DFT results

Task: estimate the r²SCAN result for Ag3MgSc2 (space group P-3m1).
Answer: Sc 3d electron count per atom (filled states) 1.9, occupied Sc 3d band centre relative to EF -1.76 eV, Ag 4d electron count per atom (filled states) 9.8 and occupied Ag 4d band centre relative to EF -5.34 eV

Task: estimate the r²SCAN result for RhMgLa (space group Pnma).
Answer: La 5d electron count per atom (filled states) 2.4, occupied La 5d band centre relative to EF -2.14 eV, La 4f electron count per atom (filled states) 0.2, occupied La 4f band centre relative to EF -1.72 eV, Rh 4d electron count per atom (filled states) 8.6 and occupied Rh 4d band centre relative to EF -2.21 eV

Q: What does r²SCAN give for Cd2Na14O9 (space group P-3)?
A: The Cd 4d electron count per atom (filled states) is 10, the occupied Cd 4d band centre relative to the VBM is -6.43 eV, the O 2p electron count per atom (filled states) is 5.4 and the occupied O 2p band centre relative to the VBM is -0.72 eV.

Task: estimate the r2SCAN+rVV10 result for C8H7NO2S (space group P21/c).
Answer: C 2p electron count per atom (filled states) 2.9, occupied C 2p band centre relative to the VBM -3.77 eV, H 1s electron count per atom (filled states) 0.7, occupied H 1s band centre relative to the VBM -4.62 eV, O 2p electron count per atom (filled states) 4.7 and occupied O 2p band centre relative to the VBM -3.22 eV

Task: estimate the r²SCAN result for PdLaGe (space group I41md).
Answer: Ge 4s electron count per atom (filled states) 1.4, occupied Ge 4s band centre relative to EF -8.49 eV, Ge 4p electron count per atom (filled states) 3.0 and occupied Ge 4p band centre relative to EF -2.23 eV

Q: What does r²SCAN give for Al5Co6Cr (space group Cmmm)?
A: The Cr 3d electron count per atom (filled states) is 5.1, the occupied Cr 3d band centre relative to EF is -1.98 eV, the Co 3d electron count per atom (filled states) is 8.0, the occupied Co 3d band centre relative to EF is -1.90 eV, the Al 3p electron count per atom (filled states) is 2.4 and the occupied Al 3p band centre relative to EF is -4.14 eV.

Task: estimate the r2SCAN+rVV10 result for CaB2O(OH)6·2H2O (space group P-1).
Answer: H 1s electron count per atom (filled states) 0.4, occupied H 1s band centre relative to the VBM -6.33 eV, B 2p electron count per atom (filled states) 1.1, occupied B 2p band centre relative to the VBM -5.14 eV, O 2p electron count per atom (filled states) 5.0 and occupied O 2p band centre relative to the VBM -3.08 eV

Task: estimate the r2SCAN+rVV10 result for BaRh2Bi2 (space group P21/m).
Answer: Ba 5p electron count per atom (filled states) 6.0, occupied Ba 5p band centre relative to EF -13.52 eV, Rh 4d electron count per atom (filled states) 8.6, occupied Rh 4d band centre relative to EF -2.06 eV, Bi 6s electron count per atom (filled states) 1.7 and occupied Bi 6s band centre relative to EF -11.23 eV

Q: What does r²SCAN give for ZnCd2K3F9 (space group P-3m1)?
A: The K 3p electron count per atom (filled states) is 6.0, the occupied K 3p band centre relative to the VBM is -11.30 eV, the Cd 4d electron count per atom (filled states) is 9.9, the occupied Cd 4d band centre relative to the VBM is -5.46 eV, the Zn 3d electron count per atom (filled states) is 10 and the occupied Zn 3d band centre relative to the VBM is -2.98 eV.

Q: What does r²SCAN give for IrBa3O7 (space group P4/mbm)?
A: The Ba 5p electron count per atom (filled states) is 5.9, the occupied Ba 5p band centre relative to EF is -11.10 eV, the Ir 5d electron count per atom (filled states) is 5.7, the occupied Ir 5d band centre relative to EF is -6.44 eV, the O 2p electron count per atom (filled states) is 5.0 and the occupied O 2p band centre relative to EF is -2.44 eV.

Task: estimate the r²SCAN result for Zn6Ni7Ge2 (space group Fd-3m).
Answer: Ge 4p electron count per atom (filled states) 3.5 and occupied Ge 4p band centre relative to EF -4.20 eV

Task: estimate the r2SCAN+rVV10 result for AgLa2TlS4 (space group Cmcm).
Answer: La 4f electron count per atom (filled states) 0.2, occupied La 4f band centre relative to the VBM -1.55 eV, S 3p electron count per atom (filled states) 4.7 and occupied S 3p band centre relative to the VBM -2.20 eV

Task: estimate the r²SCAN result for Mg2ScLa (space group P4/mmm).
Answer: La 5d electron count per atom (filled states) 2.8, occupied La 5d band centre relative to EF -1.07 eV, La 4f electron count per atom (filled states) 0.1, occupied La 4f band centre relative to EF -0.60 eV, Sc 3d electron count per atom (filled states) 2.0 and occupied Sc 3d band centre relative to EF -0.88 eV

Q: What does r²SCAN give for Bi2Pd5Ca (space group Immm)?
A: The Pd 4d electron count per atom (filled states) is 9.5, the occupied Pd 4d band centre relative to EF is -2.75 eV, the Bi 6s electron count per atom (filled states) is 1.8, the occupied Bi 6s band centre relative to EF is -11.19 eV, the Bi 6p electron count per atom (filled states) is 3.2 and the occupied Bi 6p band centre relative to EF is -3.49 eV.

Task: estimate the r²SCAN result for IrMnSrAs2 (space group I-4m2).
Answer: As 4p electron count per atom (filled states) 4.0 and occupied As 4p band centre relative to EF -3.99 eV

Q: What does r²SCAN give for TlRb2AsF6 (space group R3)?
A: The Rb 4p electron count per atom (filled states) is 6.0, the occupied Rb 4p band centre relative to the VBM is -9.27 eV, the Tl 6s electron count per atom (filled states) is 1.8, the occupied Tl 6s band centre relative to the VBM is -2.54 eV, the Tl 6p electron count per atom (filled states) is 0.5 and the occupied Tl 6p band centre relative to the VBM is -2.93 eV.

Task: estimate the r²SCAN result for Ag8Zn4Bi (space group I4/mmm).
Answer: Ag 4d electron count per atom (filled states) 9.9, occupied Ag 4d band centre relative to EF -5.00 eV, Zn 3d electron count per atom (filled states) 10, occupied Zn 3d band centre relative to EF -7.74 eV, Bi 6s electron count per atom (filled states) 2.0 and occupied Bi 6s band centre relative to EF -10.95 eV

Q: What does r²SCAN give for ZrRhSi3 (space group Cmmm)?
A: The Zr 4d electron count per atom (filled states) is 3.1, the occupied Zr 4d band centre relative to EF is -2.39 eV, the Rh 4d electron count per atom (filled states) is 8.4, the occupied Rh 4d band centre relative to EF is -3.92 eV, the Si 3p electron count per atom (filled states) is 2.8 and the occupied Si 3p band centre relative to EF is -4.15 eV.

Task: estimate the r²SCAN result for CuSr2GeSi2 (space group Fmmm).
Answer: Cu 3d electron count per atom (filled states) 9.8, occupied Cu 3d band centre relative to EF -3.33 eV, Ge 4s electron count per atom (filled states) 1.5, occupied Ge 4s band centre relative to EF -8.79 eV, Ge 4p electron count per atom (filled states) 3.5 and occupied Ge 4p band centre relative to EF -2.64 eV

Q: What does r2SCAN+rVV10 give for V3Te4Se2 (space group C2/m)?
A: The V 3d electron count per atom (filled states) is 3.9, the occupied V 3d band centre relative to EF is -1.78 eV, the Te 5s electron count per atom (filled states) is 1.9, the occupied Te 5s band centre relative to EF is -11.22 eV, the Te 5p electron count per atom (filled states) is 4.3 and the occupied Te 5p band centre relative to EF is -2.87 eV.

Task: estimate the r2SCAN+rVV10 result for C7H11ClCuN2O (space group P-1).
Answer: N 2p electron count per atom (filled states) 3.2, occupied N 2p band centre relative to the VBM -5.54 eV, H 1s electron count per atom (filled states) 0.7, occupied H 1s band centre relative to the VBM -5.41 eV, Cu 3d electron count per atom (filled states) 9.3 and occupied Cu 3d band centre relative to the VBM -2.03 eV

Q: What does r²SCAN give for Sn2Ga2In (space group P4/mbm)?
A: The In 5s electron count per atom (filled states) is 1.5, the occupied In 5s band centre relative to EF is -4.21 eV, the In 5p electron count per atom (filled states) is 1.5, the occupied In 5p band centre relative to EF is -3.56 eV, the Ga 4s electron count per atom (filled states) is 1.4 and the occupied Ga 4s band centre relative to EF is -5.39 eV.

Q: What does r²SCAN give for Ti5Pd4Pt (space group P4/mmm)?
A: The Ti 3d electron count per atom (filled states) is 2.8, the occupied Ti 3d band centre relative to EF is -1.87 eV, the Pd 4d electron count per atom (filled states) is 9.2, the occupied Pd 4d band centre relative to EF is -3.83 eV, the Pt 5d electron count per atom (filled states) is 8.9 and the occupied Pt 5d band centre relative to EF is -4.26 eV.

Task: estimate the r²SCAN result for Pd4La2GeAs3 (space group P-4m2).
Answer: As 4p electron count per atom (filled states) 3.6 and occupied As 4p band centre relative to EF -3.74 eV

Q: What does r²SCAN give for Au2Ag5Cu (space group Pbam)?
A: The Cu 3d electron count per atom (filled states) is 9.8, the occupied Cu 3d band centre relative to EF is -2.46 eV, the Ag 4d electron count per atom (filled states) is 9.9, the occupied Ag 4d band centre relative to EF is -4.78 eV, the Au 5d electron count per atom (filled states) is 9.8 and the occupied Au 5d band centre relative to EF is -4.48 eV.

Task: estimate the r²SCAN result for BaGeO2S (space group Cmcm).
Answer: Ba 5p electron count per atom (filled states) 5.9, occupied Ba 5p band centre relative to the VBM -11.39 eV, Ge 4s electron count per atom (filled states) 0.7, occupied Ge 4s band centre relative to the VBM -7.91 eV, Ge 4p electron count per atom (filled states) 1.1 and occupied Ge 4p band centre relative to the VBM -4.30 eV

Task: estimate the r²SCAN result for CuRhLaCa (space group Amm2).
Answer: La 5d electron count per atom (filled states) 2.3, occupied La 5d band centre relative to EF -2.17 eV, La 4f electron count per atom (filled states) 0.2, occupied La 4f band centre relative to EF -1.95 eV, Rh 4d electron count per atom (filled states) 8.6 and occupied Rh 4d band centre relative to EF -2.17 eV

Q: What does r2SCAN+rVV10 give for C24H16Cd2N18 (space group P-1)?
A: The Cd 4d electron count per atom (filled states) is 10, the occupied Cd 4d band centre relative to the VBM is -6.78 eV, the C 2p electron count per atom (filled states) is 2.7, the occupied C 2p band centre relative to the VBM is -5.56 eV, the N 2p electron count per atom (filled states) is 3.4 and the occupied N 2p band centre relative to the VBM is -4.30 eV.

Q: What does r2SCAN+U give for NpK2CsO4 (space group C2/m)?
A: The Cs 5p electron count per atom (filled states) is 5.9, the occupied Cs 5p band centre relative to the VBM is -8.88 eV, the K 3p electron count per atom (filled states) is 5.9, the occupied K 3p band centre relative to the VBM is -13.92 eV, the Np 6d electron count per atom (filled states) is 1.6 and the occupied Np 6d band centre relative to the VBM is -3.52 eV.

Task: estimate the r²SCAN result for InPt2Mg8 (space group C2/m).
Answer: Pt 5d electron count per atom (filled states) 9.5, occupied Pt 5d band centre relative to EF -3.42 eV, In 5s electron count per atom (filled states) 1.7, occupied In 5s band centre relative to EF -5.76 eV, In 5p electron count per atom (filled states) 3.8 and occupied In 5p band centre relative to EF -2.37 eV

Task: estimate the r²SCAN result for Sn2InRu (space group Cmcm).
Answer: Ru 4d electron count per atom (filled states) 7.6, occupied Ru 4d band centre relative to EF -2.20 eV, In 5s electron count per atom (filled states) 1.3, occupied In 5s band centre relative to EF -5.17 eV, In 5p electron count per atom (filled states) 1.7 and occupied In 5p band centre relative to EF -4.10 eV

Q: What does r²SCAN give for Cu7Co (space group Fm-3m)?
A: The Co 3d electron count per atom (filled states) is 7.8, the occupied Co 3d band centre relative to EF is -2.54 eV, the Cu 3d electron count per atom (filled states) is 9.8 and the occupied Cu 3d band centre relative to EF is -3.01 eV.